PdRh<sub>3</sub>V<sub>2</sub> (Cmmm, No. 65) / r2SCAN / average volume per atom 14 Å3/atom
PtRh<sub>2</sub>Co (I-4m2, No. 119) / r2SCAN / average volume per atom 14 Å3/atom
V3PdAu (I4mm) / r2SCAN / average volume per atom 15 Å3/atom
CsLi2TeI (I4mm) / r2SCAN+rVV10 / average volume per atom 33 Å3/atom